{"formula": "tetragonal Br1 Cs1 F1 I1", "sg": "I4/mmm, #139", "xc": "HSE", "calculated density [g/cm^3]": 4.020, "average nearest-neighbor distance [Å]": 2.682, "cell length a [Å]": 6.211, "unit cell dimension c [Å]": 15.36, "mean I–neighbor distance (2 nearest neighbors) [Å]": 2.535, "mean Br–neighbor distance (2 nearest neighbors) [Å]": 2.566}
{"formula": "triclinic Ge3 S1 Se1 Sn1 Te2", "sg": "P1, #1", "xc": "GGA-PBEsol", "calculated density [g/cm^3]": 5.915, "average nearest-neighbor distance [Å]": 2.669, "cell length a [Å]": 4.174, "unit-cell parameter b [Å]": 5.841, "unit cell dimension c [Å]": 8.095, "mean Te–neighbor distance (6 nearest neighbors) [Å]": 2.974}
{"formula": "triclinic As3 Nb2 P5 Ta2", "sg": "P1, #1", "xc": "r²SCAN", "calculated density [g/cm^3]": 7.632, "average nearest-neighbor distance [Å]": 2.508, "cell length a [Å]": 4.824, "unit-cell parameter b [Å]": 6.674, "unit cell dimension c [Å]": 6.929, "mean As–neighbor distance (6 nearest neighbors) [Å]": 2.670}
{"formula": "monoclinic Al1 Ga1 In2 S2 Se1 Te1", "sg": "Pm, #6", "xc": "GGA-PBEsol", "calculated density [g/cm^3]": 5.135, "average nearest-neighbor distance [Å]": 2.506, "cell length a [Å]": 4.627, "unit-cell parameter b [Å]": 3.959, "unit cell dimension c [Å]": 10.54, "conventional unit-cell parameter β [degrees]": 90.82}
{"formula": "orthorhombic Ge1 Hf4 Si3 Ti2", "sg": "Amm2, #38", "xc": "r²SCAN", "calculated density [g/cm^3]": 9.276, "average nearest-neighbor distance [Å]": 2.586, "cell length a [Å]": 3.714, "unit-cell parameter b [Å]": 9.641, "unit cell dimension c [Å]": 9.665, "mean Si–neighbor distance (9 nearest neighbors) [Å]": 2.696}
{"formula": "HfZr2SeSTe4", "sg": "Cm", "xc": "r2SCAN+D3(BJ)", "calculated density [g/cm^3]": 6.275, "average nearest-neighbor distance [Å]": 2.723, "cell length a [Å]": 20.22, "unit-cell parameter b [Å]": 3.897, "unit cell dimension c [Å]": 6.600, "conventional unit-cell parameter β [degrees]": 90.68}
{"formula": "orthorhombic Fe1 In1 Ir2 O7", "sg": "Imma, #74", "xc": "GGA-PBEsol", "remark": "not the ground state", "calculated density [g/cm^3]": 9.283, "average nearest-neighbor distance [Å]": 1.987, "cell length a [Å]": 6.911, "unit-cell parameter b [Å]": 6.989, "unit cell dimension c [Å]": 9.882, "mean In–neighbor distance (8 nearest neighbors) [Å]": 2.333}
{"formula": "orthorhombic ordered MoAs0.5P0.5", "sg": "Pmc21, #26", "xc": "r²SCAN", "calculated density [g/cm^3]": 8.018, "average nearest-neighbor distance [Å]": 2.482, "cell length a [Å]": 3.318, "unit-cell parameter b [Å]": 6.331, "unit cell dimension c [Å]": 5.873, "mean As–neighbor distance (8 nearest neighbors) [Å]": 2.646}
{"formula": "cubic Al1 Cu12 Ge3", "sg": "Im-3m, #229", "xc": "r²SCAN", "calculated density [g/cm^3]": 8.483, "average nearest-neighbor distance [Å]": 2.584, "cell length a [Å]": 7.334, "mean Ge–neighbor distance (12 nearest neighbors) [Å]": 2.596, "mean Al–neighbor distance (12 nearest neighbors) [Å]": 2.582}
{"formula": "VWRh4", "sg": "P2/m", "xc": "r²SCAN", "calculated density [g/cm^3]": 12.77, "average nearest-neighbor distance [Å]": 2.640, "mean W–neighbor distance (12 nearest neighbors) [Å]": 2.672, "mean V–neighbor distance (12 nearest neighbors) [Å]": 2.672}
{"formula": "cubic Hf3 O8 Sn1", "sg": "P-43m, #215", "xc": "r²SCAN", "calculated density [g/cm^3]": 9.899, "average nearest-neighbor distance [Å]": 2.055, "mean Hf–neighbor distance (8 nearest neighbors) [Å]": 2.199}
{"formula": "orthorhombic Ba2 Ca1 O1 P2 Sr1", "sg": "Immm, #71", "xc": "HSE", "calculated density [g/cm^3]": 4.210, "average nearest-neighbor distance [Å]": 2.744, "cell length a [Å]": 4.687, "unit-cell parameter b [Å]": 4.833, "unit cell dimension c [Å]": 16.72, "mean Sr–neighbor distance (2 nearest neighbors) [Å]": 2.417}
{"formula": "monoclinic B3 Hf3 N2 Zr3", "sg": "Cm, #8", "xc": "r²SCAN", "calculated density [g/cm^3]": 9.090, "average nearest-neighbor distance [Å]": 2.296, "cell length a [Å]": 5.820, "unit-cell parameter b [Å]": 10.06, "unit cell dimension c [Å]": 5.760, "conventional unit-cell parameter β [degrees]": 109.6}
{"formula": "trigonal O8 Si3 Ti1", "sg": "P3m1, #156", "xc": "HSE", "calculated density [g/cm^3]": 1.947, "average nearest-neighbor distance [Å]": 1.621, "cell length a [Å]": 5.355, "unit cell dimension c [Å]": 8.931, "mean Si–neighbor distance (4 nearest neighbors) [Å]": 1.613, "mean Ti–neighbor distance (4 nearest neighbors) [Å]": 1.774}
{"formula": "triclinic Al1 Ga2 Se3", "sg": "P-1, #2", "xc": "r2SCAN+D3(BJ)", "calculated density [g/cm^3]": 4.513, "average nearest-neighbor distance [Å]": 2.431, "cell length a [Å]": 6.519, "unit-cell parameter b [Å]": 6.519, "unit cell dimension c [Å]": 8.351, "mean Ga–neighbor distance (4 nearest neighbors) [Å]": 2.469}
{"formula": "cubic Pd2 Yb1", "sg": "Fd-3m, #227", "xc": "r²SCAN", "calculated density [g/cm^3]": 11.82}
{"formula": "rhombohedral Fe1 Sb3 Se4 Y8", "sg": "R-3m, #166", "xc": "r²SCAN", "calculated density [g/cm^3]": 5.706, "average nearest-neighbor distance [Å]": 2.884, "cell length a [Å]": 8.382, "unit cell dimension c [Å]": 20.78, "mean Se–neighbor distance (6 nearest neighbors) [Å]": 3.008}
{"formula": "triclinic As1 Ba4 P3 Zn2", "sg": "P1, #1", "xc": "GGA-PBEsol", "calculated density [g/cm^3]": 4.793, "average nearest-neighbor distance [Å]": 2.731, "cell length a [Å]": 8.562, "unit-cell parameter b [Å]": 8.889, "unit cell dimension c [Å]": 9.065, "mean Zn–neighbor distance (4 nearest neighbors) [Å]": 2.690}
{"formula": "tetragonal Al1 Co8 Ni6 Ru1", "sg": "I4/mmm, #139", "xc": "GGA-PBEsol", "calculated density [g/cm^3]": 9.252, "average nearest-neighbor distance [Å]": 2.445, "cell length a [Å]": 4.918, "unit cell dimension c [Å]": 14.13, "mean Al–neighbor distance (12 nearest neighbors) [Å]": 2.493, "mean Ru–neighbor distance (12 nearest neighbors) [Å]": 2.487}
{"formula": "rhombohedral Ag4 Au5 Cu6", "sg": "R3, #146", "xc": "GGA-PBEsol", "calculated density [g/cm^3]": 12.47, "average nearest-neighbor distance [Å]": 2.563, "cell length a [Å]": 7.313, "unit cell dimension c [Å]": 15.51, "mean Au–neighbor distance (6 nearest neighbors) [Å]": 2.659, "mean Ag–neighbor distance (6 nearest neighbors) [Å]": 2.593}
{"formula": "Cd4Hg6Se4Te5S", "sg": "Pm", "xc": "GGA-PBEsol", "calculated density [g/cm^3]": 7.045, "average nearest-neighbor distance [Å]": 2.672, "cell length a [Å]": 7.700, "unit-cell parameter b [Å]": 4.455, "unit cell dimension c [Å]": 18.31, "conventional unit-cell parameter β [degrees]": 97.93}
{"formula": "orthorhombic Be3 Ge2 Li6 Si1", "sg": "Imm2, #44", "xc": "GGA-PBEsol", "calculated density [g/cm^3]": 2.767, "average nearest-neighbor distance [Å]": 2.489, "cell length a [Å]": 4.091, "unit-cell parameter b [Å]": 12.27, "unit cell dimension c [Å]": 5.784, "mean Si–neighbor distance (8 nearest neighbors) [Å]": 2.489}
{"formula": "monoclinic Al2 Ba3 Bi4", "sg": "C2/m, #12", "xc": "r²SCAN", "calculated density [g/cm^3]": 6.495, "average nearest-neighbor distance [Å]": 2.992, "cell length a [Å]": 15.84, "unit-cell parameter b [Å]": 4.708, "unit cell dimension c [Å]": 10.64, "conventional unit-cell parameter β [degrees]": 123.0}
{"formula": "Te4BiAs3Cl4", "sg": "Cm", "xc": "HSE06+D3", "calculated density [g/cm^3]": 5.232, "average nearest-neighbor distance [Å]": 2.722, "cell length a [Å]": 26.32, "unit-cell parameter b [Å]": 3.953, "unit cell dimension c [Å]": 6.848, "conventional unit-cell parameter β [degrees]": 104.7}
{"formula": "orthorhombic Mo2 Re1 S8 V1", "sg": "Imm2, #44", "xc": "r2SCAN+D3(BJ)", "calculated density [g/cm^3]": 5.413, "average nearest-neighbor distance [Å]": 2.370, "cell length a [Å]": 3.139, "unit-cell parameter b [Å]": 24.59, "unit cell dimension c [Å]": 5.448, "mean Mo–neighbor distance (6 nearest neighbors) [Å]": 2.394}
{"formula": "tetragonal Ag1 Ba2 Cu1 Sb2 Sr2", "sg": "P-4m2, #115", "xc": "r²SCAN", "calculated density [g/cm^3]": 5.396, "average nearest-neighbor distance [Å]": 3.502, "mean Ag–neighbor distance (8 nearest neighbors) [Å]": 3.518, "mean Cu–neighbor distance (8 nearest neighbors) [Å]": 3.501}
{"formula": "rhombohedral Ga1 In3 Mg2 O8", "sg": "R3m, #160", "xc": "HSE", "calculated density [g/cm^3]": 5.832, "average nearest-neighbor distance [Å]": 1.998, "cell length a [Å]": 6.240, "unit cell dimension c [Å]": 14.97, "mean In–neighbor distance (6 nearest neighbors) [Å]": 2.169}
{"formula": "monoclinic Cs2 Ge1 Se4 Sn1 Sr1", "sg": "Cm, #8", "xc": "r²SCAN", "calculated density [g/cm^3]": 4.656, "average nearest-neighbor distance [Å]": 2.878, "cell length a [Å]": 18.12, "unit-cell parameter b [Å]": 4.188, "unit cell dimension c [Å]": 9.109, "conventional unit-cell parameter β [degrees]": 117.3}
{"formula": "La2Ru2Ga", "sg": "C2/c", "xc": "r²SCAN", "calculated density [g/cm^3]": 8.272, "average nearest-neighbor distance [Å]": 2.608, "cell length a [Å]": 10.11, "unit-cell parameter b [Å]": 5.906, "unit cell dimension c [Å]": 7.917, "conventional unit-cell parameter β [degrees]": 110.9}
{"formula": "orthorhombic Al2 Ga1 Ni6 Y6", "sg": "Immm, #71", "xc": "r²SCAN", "calculated density [g/cm^3]": 6.020, "average nearest-neighbor distance [Å]": 2.648, "cell length a [Å]": 5.365, "unit-cell parameter b [Å]": 8.294, "unit cell dimension c [Å]": 12.51, "mean Ga–neighbor distance (4 nearest neighbors) [Å]": 2.546}
{"formula": "monoclinic B3 Hf6 N2", "sg": "C2/m, #12", "xc": "r²SCAN", "calculated density [g/cm^3]": 12.15, "average nearest-neighbor distance [Å]": 2.288, "cell length a [Å]": 5.773, "unit cell dimension c [Å]": 5.704, "conventional unit-cell parameter β [degrees]": 109.6, "mean Hf–neighbor distance (5 nearest neighbors) [Å]": 2.332}
{"formula": "CoPt4Cu7", "sg": "P2/m", "xc": "r²SCAN", "calculated density [g/cm^3]": 13.76, "average nearest-neighbor distance [Å]": 2.564, "cell length a [Å]": 5.272, "unit-cell parameter b [Å]": 3.695, "unit cell dimension c [Å]": 8.335, "conventional unit-cell parameter β [degrees]": 107.3}